DFT results

When Co-site Ir in Nb-Co-Cu compound NbCo4Cu (space group F-43m) (substitution level 1/16) is calculated with optB88-vdW, the DOS within ~0.4 eV of EF is 1.273 states/eV per atom, the spin polarization P close to the Fermi level is -45.18 %, the total magnetic moment per cell is 10.99 μB and the maximum spin magnetic moment on a single atom is 0.861 μB.
When Nb-site Sn (5-fold site) in barium niobium oxide BaNb4O6 (space group P4/mmm) (substitution level 1/16) is calculated with DFT-PBEsol, the DOS within ~0.4 eV of EF is 0.231 states/eV per atom.
We ran DFT-PBEsol on the neutral Zn self-interstitial in Ti-Ir-Zn compound Ti3Ir2Zn3 (space group P-62m) (24 atoms/cell) and found that its DOS within ~0.4 eV of EF is 0.570 states/eV per atom.
When a neutral missing F atom in rubidium sodium mercury fluoride RbNaHgF6 (space group P312) (27 atoms/cell) is calculated with DFT-HSE06 (remark: doubtful: the average over energy may be far from the value at the Fermi level itself, and can even change the other way), the DOS within ~0.4 eV of EF is 0.315 states/eV per atom.
When a neutral Sn vacancy (site 3 of 3) in Sn3Ge7 (space group Imm2) (30-atom cell) is calculated with rev-vdW-DF2, the DOS within ~0.4 eV of EF is 0.261 states/eV per atom.
We ran rMS-RPBEl on the Hf-W-Cr compound HfWCr4 (space group F-43m) and found that its DOS within ~0.4 eV of EF is 0.997 states/eV per atom.
When a neutral Sr vacancy in Sr3MgO (space group Pm-3m) (40-atom cell) is calculated with LAK, the DOS within ~0.4 eV of EF is 0.647 states/eV per atom.
When a neutral Ta-on-Eu antisite in EuTa2O6 (space group P4/mmm) (36-atom cell) is calculated with DFT-PBEsol, the DOS within ~0.4 eV of EF is 0.764 states/eV per atom, the spin polarization P close to the Fermi level is 75.42 %, the total magnetic moment per cell is 21.73 μB and the maximum spin magnetic moment on a single atom is 6.632 μB.
We ran vdW-DF3-opt2 on Na2CuN (space group P4/mmm) and found that its DOS within ~0.4 eV of EF is 0.309 states/eV per atom.
When a neutral C interstitial defect in Ti-Mn-Al compound TiMnAl2 (space group P4/mmm) (32 atoms/cell) is calculated with DFT-HSE06, the DOS within ~0.4 eV of EF is 0.371 states/eV per atom, the spin polarization P close to the Fermi level is -28.10 %, the total magnetic moment per cell is 31.92 μB and the maximum spin magnetic moment on a single atom is 3.589 μB.
We ran DFT-r2SCAN on Ni-site Cu in scandium nickel silicide ScNi6Si6 (space group P-31m) (substitution level 1/18) and found that its DOS within ~0.4 eV of EF is 0.464 states/eV per atom.
We ran rev-vdW-DF2 on a neutral Al-on-Sc antisite (next to 8 Al) in Sc-Ag-Al compound Sc4AgAl3 (space group Pmmm) (32 atoms/cell) and found that its DOS within ~0.4 eV of EF is 0.701 states/eV per atom.
When Al-site Co in D03 Cu3Al (substitution level 1/8) is calculated with DFT-PBEsol, the DOS within ~0.4 eV of EF is 0.356 states/eV per atom, the spin polarization P close to the Fermi level is -19.89 %, the total magnetic moment per cell is 0.872 μB and the maximum spin magnetic moment on a single atom is 1.134 μB.
When the Fe-Co-Pt-Ni compound Fe3CoPt4Ni6 (space group Pm) is calculated with DFT-HSE06, the DOS within ~0.4 eV of EF is 0.343 states/eV per atom, the spin polarization P close to the Fermi level is -25.29 % and the maximum spin magnetic moment on a single atom is 3.442 μB.
We ran r²SCAN+rVV10 on N-site C in antiperovskite La3InN (space group Pm-3m) (12.5% C substitution) and found that its DOS within ~0.4 eV of EF is 0.494 states/eV per atom.
When the La-Ag-Al compound LaAg3Al (space group I4mm) is calculated with DFT-PBEsol, the DOS within ~0.4 eV of EF is 0.667 states/eV per atom.
When Zr-site Sr in zirconium cobalt germanide Zr4Co7Ge6 (space group Im-3m) (substitution level 1/8) is calculated with DFT-HSE06 (remark: doubtful: the average over energy may be far from the value at the Fermi level itself, and can even change the other way), the DOS within ~0.4 eV of EF is 0.148 states/eV per atom.
We ran DFT-PBEsol on the barium indium rhenium oxide Ba2InReO6 (space group Fm-3m) and found that its DOS within ~0.4 eV of EF is 0.340 states/eV per atom, its spin polarization P close to the Fermi level is 85.72 % and its maximum spin magnetic moment on a single atom is 1.015 μB.
When the hafnium zinc aluminum nitride Hf4ZnAlN2 (space group P-6m2) is calculated with HSE12s, the DOS within ~0.4 eV of EF is 0.255 states/eV per atom.
When a neutral Al-on-Ti antisite in Ti-Al compound Ti2Al5 (space group I4/mmm) (35 atoms/cell) is calculated with TPSS, the DOS within ~0.4 eV of EF is 0.650 states/eV per atom.
When Cd4SnSe2Te3 (space group C2) is calculated with DFT-HSE06, the DOS within ~0.4 eV of EF is 0.110 states/eV per atom.
We ran DFT-r2SCAN on a neutral missing Ga atom (site 1 of 3) in Y-Pd-Cu-Ga compound Y2Pd3CuGa4 (space group P-4m2) (30 atoms/cell) and found that its DOS within ~0.4 eV of EF is 0.530 states/eV per atom.
We ran GAM on Ni-site Ir in rhombohedral Ni3C (substitution level 1/24) and found that its DOS within ~0.4 eV of EF is 0.605 states/eV per atom.
We ran DFT-HSE06 on a neutral Ag-on-Al antisite in LaYAgAl (space group F-43m) (32-atom cell) and found that its DOS within ~0.4 eV of EF is 0.647 states/eV per atom.